Calculated properties

Q: What does r2SCAN+rVV10 give for CdSeO4 (F-43m) (at 1.5 GPa)?
A: The electron effective mass is 0.38 m_e.

Q: What does vdW-DF-C09 give for ordered SnS0.5Se0.5 (Pmn21) ([001] axis strained uniaxially by -0.5%) (remark: doubtful)?
A: The electron effective mass is 0.22 m_e.

Q: What does r2SCAN+rVV10 give for ordered Sn0.25Ge0.75Se (Cc)?
A: The electron effective mass is 0.22 m_e.

Task: estimate the PBEsol result for In4BSc3N8 (P3m1).
Answer: electron effective mass 0.19 m_e

Q: What does PBE give for K2PbBr6 (P4/mnc)?
A: The electron effective mass is 0.43 m_e.

Q: What does PBE give for LaYAl2O6 (P-3m1) (on the lattice of LaScAl2O6)?
A: The electron effective mass is 0.41 m_e.

Q: What does PBEsol give for ordered CuGa0.5Al0.5O2 (Pnnm) ((001) biaxial strain, ε = -3%)?
A: The electron effective mass is 0.62 m_e.

Task: estimate the PBE result for LaYGa2O6 (R32).
Answer: electron effective mass 0.49 m_e

Task: estimate the GFN1-xTB (tight binding) result for GeSi2N4 (Pm).
Answer: electron effective mass 0.88 m_e

Q: What does PBEsol+D3(BJ) give for montroydite (HgO) (Pnma) (remark: doubtful)?
A: The electron effective mass is 1.31 m_e.

Q: What does LDA give for K6ZnS4 (P63mc) ([11-20] axis strained uniaxially by +1.5%)?
A: The electron effective mass is 0.33 m_e.

Task: estimate the PW91 result for PbZn3Se2Te2 (Cm).
Answer: electron effective mass 0.19 m_e

Q: What does PBE+D3(BJ) give for In2B4N3P3 (Amm2) (remark: doubtful)?
A: The electron effective mass is 0.49 m_e.

Q: What does r²SCAN give for natrite (Na2CO3) ((001) biaxial strain, ε = -1.5%)?
A: The electron effective mass is 0.61 m_e.

Q: What does LDA give for ordered Sn0.5Ge0.5Se (Pmc21) (remark: doubtful)?
A: The electron effective mass is 0.24 m_e.

Q: What does r²SCAN give for Al2B3N3P2 (Cm) (at 20 GPa) (remark: doubtful)?
A: The electron effective mass is 0.59 m_e.

Q: What does mBJ give for anhydrite (CaSO4) (Cmcm) (-0.8% uniaxial strain along [100])?
A: The electron effective mass is 2.53 m_e.

Q: What does PBEsol give for NaLaHf2O6 (I-42m) (remark: doubtful)?
A: The electron effective mass is 1.19 m_e.

Task: estimate the GLLB-SC result for MgHg3Zn2S6 (P3m1).
Answer: electron effective mass 0.13 m_e

Q: What does PBEsol give for In6P5As (Cm) ([001] axis strained uniaxially by -1%)?
A: The electron effective mass is 0.04 m_e.

Q: What does PBEsol give for Li2TaNbO6 (R3) (remark: doubtful)?
A: The electron effective mass is 1.21 m_e.

Task: estimate the vdW-DF-C09 result for Zr3Ge3N8 (R3) (remark: doubtful: it relaxed to a cell whose proportions differ from the given one's by over 8%).
Answer: electron effective mass 1.39 m_e

Q: What does rev-vdW-DF2 give for Ge2Sb2S5 (P-3m1)?
A: The electron effective mass is 0.22 m_e.

Q: What does PBE give for Ca3ZnF8 (Cmmm) ((100) biaxial strain, ε = -2.4%)?
A: The electron effective mass is 0.61 m_e.